Calculated properties

According to r²SCAN-D4//ωB97X-D3(BJ), the gas-phase silylation VCl4 + SiH4 → V(SiH3)Cl3 + HCl (remark: not checked against measurements) has a ΔH‡ (298 K, doublet path, vs. separated reactants) of 148.4 kJ mol⁻¹.

At the CCSD(T)//ωB97X-D3(BJ) level, gas-phase ligand exchange between BH(CH3)2 and SiH4 to form BH2CH3 and SiH3CH3 (remark: not checked against measurements) shows an enthalpy of activation at 298 K (singlet pathway, from separated reactants) of 96.3 kJ mol⁻¹.

According to r²SCAN-D4//ωB97X-D3(BJ), the gas-phase ligand exchange MoH2Cl2 + BH3 → MoH3Cl + BH2Cl (remark: not checked against measurements; the saddle lies below the separated products) has an activation enthalpy at 298 K relative to the separated reactants on the triplet surface of -41.7 kJ mol⁻¹.

At the ωB97M-V//ωB97X-D3(BJ) level, the gas-phase silylation SiH3N(CH3)2 + Si2Cl6 → CH3N(CH3)SiH2SiCl3 + SiHCl3 (remark: not checked against measurements) shows an enthalpy of activation at 298 K (singlet pathway, from separated reactants) of 200.1 kJ mol⁻¹.

According to PBE0-D3(BJ)//ωB97X-D3(BJ), the gas-phase reaction Ru(acac)2(CO) + SiH3NHSiH3 → RuH(N(SiH3)2)(acac)2(CO) (second reactant: a molecular model of an imide bridge; surface modeled: silicon nitride; acac: acetylacetonate) (remark: not checked against measurements) has an enthalpy of activation at 298 K (singlet pathway, from separated reactants) of 109.2 kJ mol⁻¹.

According to PBE0-D3(BJ)//ωB97X-D3(BJ), gas-phase ligand exchange between GaH2(CH3) and AlH3 to form GaH3 and AlH2(CH3) (remark: not checked against measurements; the saddle lies below the separated products) has an enthalpy of activation at 298 K (singlet pathway, from separated reactants) of -52.3 kJ mol⁻¹.

According to r²SCAN-D4//ωB97X-D3(BJ), the gas-phase silylation SiBr4 + SiH2Cl2 → SiHCl2SiBr3 + HBr (remark: not checked against measurements) has an enthalpy of activation at 298 K (singlet pathway, from separated reactants) of 236.6 kJ mol⁻¹.

According to ωB97M-V//ωB97X-D3(BJ), the gas-phase oxidative addition MoHCp(CO)2 + CH4 → MoH2(CH3)Cp(CO)2 (remark: this method missed its lab check on activation energies) has an enthalpy of activation at 298 K (singlet pathway, from separated reactants) of 9.2 kJ mol⁻¹.

At the ωB97M-V//ωB97X-D3(BJ) level, the reaction of MoOClI3 with HI to form MoOI4 and HCl in the gas phase (remark: this method missed its lab check on activation energies; part of the path wasn't followed, so the barrier may be higher) shows an enthalpy of activation at 298 K (singlet pathway, from separated reactants) of 42.1 kJ mol⁻¹.

According to PBE0-D3(BJ)//ωB97X-D3(BJ), the gas-phase oxidative addition Ir(hfac)(CO)2 + SiH2Cl2 → IrH(SiHCl2)(hfac)(CO)2, hfac = 1,1,1,5,5,5-hexafluoropentane-2,4-dionate (hfac: hexafluoroacetylacetonate) (remark: the same calculation in ωB97M-V missed its lab check on activation energies) has an enthalpy of activation at 298 K (singlet pathway, from separated reactants) of 42.4 kJ mol⁻¹.

According to r²SCAN-D4//ωB97X-D3(BJ), the gas-phase protolysis MnCp2 + PH3 → Mn(PH2)Cp + CpH (remark: the same calculation in ωB97M-V missed its lab check on activation energies; a ground state's spin is unsure) has an activation enthalpy at 298 K (from separated reactants, sextet path) of 66.0 kJ/mol.

At the r²SCAN-D4//ωB97X-D3(BJ) level, the reaction of IrCl(CO)3 with HI to form IrI(CO)3 and HCl in the gas phase (remark: the same calculation in ωB97M-V missed its lab check on activation energies) shows an enthalpy of activation at 298 K (singlet pathway, from separated reactants) of 0.6 kJ mol⁻¹.

At the r²SCAN-D4//ωB97X-D3(BJ) level, the gas-phase addition reaction of WOCl4 with H2S giving W(OH)(SH)Cl4 (remark: not checked against measurements) shows an enthalpy of activation at 298 K (singlet pathway, from separated reactants) of 86.8 kJ mol⁻¹.

According to CCSD(T)//ωB97X-D3(BJ), the protolysis of Al(CH3CH(CH3)O)(CH3)2 by HI in the gas phase, giving Al(CH3CH(CH3)O)(CH3)I and CH4 (remark: the same calculation in ωB97M-V missed its lab check on activation energies; its basis overbinds saddles with such heavy atoms, so the barrier is probably too low) has an enthalpy of activation at 298 K (singlet pathway, from separated reactants) of 15.1 kJ mol⁻¹.

At the r²SCAN-D4//ωB97X-D3(BJ) level, the gas-phase protolysis BBr3 + CH3CH(CH3)OH → BBr2OCH(CH3)2 + HBr (remark: the same calculation in ωB97M-V missed its lab check on activation energies) shows an enthalpy of activation at 298 K (singlet pathway, from separated reactants) of -11.3 kJ mol⁻¹.

According to PW6B95-D3(BJ)//ωB97X-D3(BJ), the reaction of Pt(CH3)2(CO)2 with HI to form Pt(CH3)I(CO)2 and CH4 in the gas phase (remark: the same calculation in ωB97M-V missed its lab check on activation energies) has an enthalpy of activation at 298 K (singlet pathway, from separated reactants) of 57.3 kJ mol⁻¹.

At the ωB97M-V//ωB97X-D3(BJ) level, the gas-phase protolysis Cu(P(CH3)3)Cp + N2H4 → Cu(P(CH3)3)(NH2NH) + CpH (remark: this method missed its lab check on activation energies; the saddle lies below the separated products) shows an enthalpy of activation at 298 K (singlet pathway, from separated reactants) of 95.5 kJ mol⁻¹.

At the PBE0-D3(BJ)//ωB97X-D3(BJ) level, the gas-phase addition CrO2Cl2 + SiH2Cl2 → CrO(SiH2ClO)Cl3 (remark: not checked against measurements; part of the path wasn't followed, so the barrier may be higher) shows an enthalpy of activation at 298 K (singlet pathway, from separated reactants) of 108.8 kJ mol⁻¹.

According to CCSD(T)//ωB97X-D3(BJ), the gas-phase protolysis SiH2Cl2 + HBr → SiHBrCl2 + H2 (remark: the same calculation in ωB97M-V missed its lab check on activation energies; its basis overbinds saddles with such heavy atoms, so the barrier is probably too low) has an enthalpy of activation at 298 K (singlet pathway, from separated reactants) of 159.4 kJ mol⁻¹.

At the ωB97M-V//ωB97X-D3(BJ) level, the gas-phase addition OsO4 + HBr → OsO3(OH)Br (remark: not checked against measurements) shows an enthalpy of activation at 298 K (singlet pathway, from separated reactants) of 86.2 kJ mol⁻¹.

According to PW6B95-D3(BJ)//ωB97X-D3(BJ), the MeCpPtMe3 + CH3SH gas-phase protolysis to Pt(CH3S)(CH3)3 + MeCpH (MeCpH: 1-methylcyclopentadiene) (remark: the same calculation in ωB97M-V missed its lab check on activation energies; the saddle lies below the separated products; part of the path wasn't followed, so the barrier may be higher) has an enthalpy of activation at 298 K (singlet pathway, from separated reactants) of 42.4 kJ mol⁻¹.

According to PBE0-D3(BJ)//ωB97X-D3(BJ), gas-phase ligand exchange between SiHBr3 and AlH3 to form SiH2Br2 and AlH2Br (remark: not checked against measurements) has an enthalpy of activation at 298 K (singlet pathway, from separated reactants) of -8.2 kJ mol⁻¹.

According to r²SCAN-D4//ωB97X-D3(BJ), the reaction of TaI5 with CH3SH to form Ta(CH3S)I4 and HI in the gas phase (remark: the same calculation in ωB97M-V missed its lab check on activation energies) has an enthalpy of activation at 298 K (singlet pathway, from separated reactants) of 11.6 kJ mol⁻¹.

At the PW6B95-D3(BJ)//ωB97X-D3(BJ) level, the gas-phase protolysis SiH(N(CH3)2)3 + CH3OH → SiH(N(CH3)2)2(OCH3) + HN(CH3)2 (remark: the same calculation in ωB97M-V missed its lab check on activation energies) shows an enthalpy of activation at 298 K (singlet pathway, from separated reactants) of 60.9 kJ mol⁻¹.

At the CCSD(T)//ωB97X-D3(BJ) level, gas-phase ligand exchange between NiHCl and SiH4 to form NiH2 and SiH3Cl (remark: not checked against measurements; the saddle lies below the separated products; a large T1 diagnostic; its basis overbinds saddles with such heavy atoms, so the barrier is probably too low) shows an activation enthalpy at 298 K relative to the separated reactants on the triplet surface of 46.6 kJ mol⁻¹.

According to ωB97M-V//ωB97X-D3(BJ), the gas-phase reaction MoH2Cp2 + cyclo[CH2SiH2CH2SiH2] → MoH(CH2SiH2CH2SiH3)Cp2 (second reactant: a molecular model of a carbosilane ring of two Si; surface modeled: a low-k organosilicate) (remark: not checked against measurements) has an enthalpy of activation at 298 K (singlet pathway, from separated reactants) of 245.9 kJ mol⁻¹.

At the PW6B95-D3(BJ)//ωB97X-D3(BJ) level, gas-phase ligand exchange between SnH(CH3)3 and AlH3 to form SnH2(CH3)2 and AlH2(CH3) (remark: not checked against measurements) shows an enthalpy of activation at 298 K (singlet pathway, from separated reactants) of 14.4 kJ mol⁻¹.

According to r²SCAN-D4//ωB97X-D3(BJ), the abstraction reaction RuF5 + CH3 → RuF4 + CH3F in the gas phase (remark: the same calculation in ωB97M-V missed its lab check on activation energies) has an activation enthalpy at 298 K (from separated reactants, quintet path) of -20.5 kJ/mol.

According to PBE0-D3(BJ)//ωB97X-D3(BJ), the reaction of SiBr3I with HI to form SiBr2I2 and HBr in the gas phase (remark: the same calculation in ωB97M-V missed its lab check on activation energies) has an enthalpy of activation at 298 K (singlet pathway, from separated reactants) of 148.6 kJ mol⁻¹.

According to r²SCAN-D4//ωB97X-D3(BJ), the gas-phase reaction Hf(CH3O)(MeCp)2(CH3) + SiH(NH2)3 → HfH(CH3O)(MeCp)(CH3) + Si(NH2)3(cyclo[C(CH3)CHCHCHCH]) (second reactant: a molecular model of a hydride on nitride; surface modeled: silicon nitride) (remark: not checked against measurements; the saddle lies below the separated products; another of the model's groups binds in the highest saddle, which may lie too low) has an enthalpy of activation at 298 K (singlet pathway, from separated reactants) of 147.5 kJ mol⁻¹.